First-principles data

Q: What does PET-OMAD-S (machine-learned potential) give for V_Cd^× in CdZn2Se2Te (P3m1, trigonal) (24 atoms per supercell, pure elements as reference)?
A: The E_form is 2.61 eV.

Q: What does r²SCAN give for a neutral Ga vacancy in CaAu6Ga2 (P-31m) (27-atom cell)?
A: The D(E) averaged from about 0.4 eV below to about 0.4 eV above E_F is 0.348 states/eV per atom.

Task: estimate the SOGGA result for Ti4Co4Cu4Ga2AlIn (I-42m, tetragonal).
Answer: volume per atom 12.8 Å³ per atom

Task: estimate the GGA-PBEsol result for a (110) slab of AlVO4 (aluminum vanadate) (Cmcm, orthorhombic) (film 13.6 angstroms in thickness).
Answer: ionisation energy 7.75 eV

Task: estimate the HSE result for In5P2As2Sb(010) (Cm, monoclinic) (film 6.5 angstroms in thickness).
Answer: calculated VBM–CBM gap 1.02 eV

Task: estimate the GGA-PBEsol result for Au9Sn(100) (C2/m, monoclinic) (film 4.7 angstroms in thickness).
Answer: D(E) averaged from about 0.2 eV below to about 0.2 eV above E_F 0.285 states/eV per atom

Q: What does r²SCAN give for W_Sb (5-fold site) in stibnite antimony trisulfide (Pnma, orthorhombic) (1 of 16 replaced) (remark: doubtful: it includes the strain energy of another functional's geometry)?
A: The substitution energy E_sub is 1.00 eV.

Task: estimate the HSE result for V_Te^× (site 3 of 4) in Cd5ZnS2Te4 (P3m1, trigonal) (48 atoms per supercell, pure elements as reference) (remark: doubtful: it includes the strain energy of another functional's geometry).
Answer: E_form 2.73 eV

Task: estimate the HISS result for EuAu2Ge2 (I4/mmm).
Answer: calculated VBM–CBM gap 0.00 eV

Task: estimate the GGA-PBEsol result for a (110) slab of NiB (nickel monoboride) (I41/amd, tetragonal) (film 5.2 angstroms in thickness).
Answer: E_vac − E_F 5.40 eV

Q: What does optB88-vdW give for Au5Sn4(001) (I4/m, tetragonal) (film 8.1 angstroms in thickness) (remark: doubtful: it includes the strain energy of another functional's geometry)?
A: The E_surf is 0.57 J m-2.

Q: What does GGA-PBEsol give for Sb_Si in TaIrSi (Pnma, orthorhombic) (1 of 8 replaced)?
A: The substitution energy E_sub is 2.91 eV.

Task: estimate the r²SCAN result for Ga_Cu^× (site 2 of 2) in Cu6InGa (P-6m2, hexagonal) (24-site supercell).
Answer: mean outward NN displacement Δr around the defect 0.029 Å and maximum change in position of a host atom 0.103 Å

Q: What does HSE give for Rb4HfTe4(110) (I-42m, tetragonal) (film 10.5 angstroms in thickness)?
A: The ionisation energy is 4.64 eV.

Q: What does GGA-PBEsol give for Rb6Na2Au4Bi3Sb (Cm, monoclinic)?
A: The volume per atom is 34.8 Å³ per atom.

Q: What does GGA-PBEsol give for CaMn2Bi2 (P21/m, monoclinic) (remark: not the ground state)?
A: The polycrystalline longitudinal sound velocity is 3.111 km/s, the v_t (polycrystal) is 1.772 km/s and the Debye temperature Θ_D from the average sound velocity is 204.7 K.

Task: estimate the v2-sregTM result for PtZn3 (I4/mmm).
Answer: D(E) averaged from about 0.2 eV below to about 0.2 eV above E_F 0.231 states/eV per atom and average electron speed at the Fermi level 9.799 10⁵ m/s

Task: estimate the r²SCAN result for Sc2TiRu3Si3(010) (Amm2, orthorhombic) (film 5.8 angstroms in thickness).
Answer: D(E) averaged from about 0.2 eV below to about 0.2 eV above E_F 0.793 states/eV per atom

Q: What does MS0 give for FeCo4 (P-3m1)?
A: The D(E) averaged from about 0.4 eV below to about 0.4 eV above E_F is 0.681 states/eV per atom, the spin polarization near the Fermi level is -53.92 % and the largest on-site spin moment is 2.681 Bohr magnetons.

Task: estimate the HSE result for a neutral Pb-on-Sn antisite (site 1 of 2) in PbSnSe2 (P-1) (24-atom cell).
Answer: calculated ε(lowest unoccupied) − ε(highest occupied) 0.092 eV

Q: What does GGA-PBEsol give for Cs2SbOF5(100) (I4mm, tetragonal) (film 12.6 angstroms in thickness)?
A: The ionisation energy is 6.11 eV.

Task: estimate the HSE result for Ag_Sc^× in La2ScAg (P4mm, tetragonal) (32 atoms per supercell, pure elements as reference) (remark: doubtful: it includes the strain energy of another functional's geometry).
Answer: E_form 0.14 eV

Task: estimate the GGA-PBEsol result for Si substituting for As in InAsS (P21/m) (1 in 8) (remark: doubtful).
Answer: substitution energy E_sub 0.64 eV

Q: What does r2SCAN+SOC give for Mg3Au4Zn(110) (P4/mmm, tetragonal) (film 11.5 angstroms in thickness)?
A: The E_vac − E_F is 4.31 eV.